Simulation summary

Within r2SCAN, AlIn3Zn2O8 (space group R-3m) is found to have a formation enthalpy of -1.99 eV atom⁻¹.